[vdW-DF3-opt2] trigonal Pt5Ag7 [P-3m1]: volume = 16 Å³/atom
[optB86b-vdW] rhombohedral BiSb2Te4 [R-3m]: net magnetic moment = 0.0 μB/atom
[Meep, on r²SCAN] rhombohedral Hf4C3O [R-3m]: wire-grid extinction ratio at 365 nm = 21.4 dB, wire-grid transmittance at 365 nm = 69 %
[r²SCAN with the coupling to phonons] hexagonal Y2Rh9B6 [P6/mmm]: Sommerfeld coefficient γ in r2SCAN, with any correction for spin-orbit coupling = 7.85 mJ/(mol K²)
[HSE] monoclinic Ti2O(PO4)2 [C2/m]: lattice thermal conductivity along a at 300 K by the Boltzmann equation in HSE06 = 4.21 W/(m K), lattice thermal conductivity along b at 300 K by the Boltzmann equation in HSE06 = 8.08 W/(m K), lattice thermal conductivity along c at 300 K by the Boltzmann equation in HSE06 = 3.68 W/(m K), free path beyond which half of the heat is carried at 300 K by the Boltzmann equation in HSE06 = 22.3 nm, mean lattice thermal conductivity with one isotope of each element at 300 K by the Boltzmann equation in HSE06 = 5.39 W/(m K), share of the heat-carrying phonons' scattering that is by four-phonon collisions at 300 K by the Boltzmann equation in HSE06 = 14.2 %
[DD-RSH-CAM with spin-orbit coupling] monoclinic LaGaTe2 [P21/m]: computed excess of the least direct gap over the band gap by DD-RSH-CAM = 0.07 eV
[r²SCAN] Cu2MnSe4 [Imma]: density = 5.98 g/cm³, energy above competing phases = 51 meV/atom, cohesive energy = 3.38 eV/atom, states at Fermi level = 0.49 per eV per atom
[HSE] trigonal BaGeTeO6 [P312]: computed least direct gap = 5.28 eV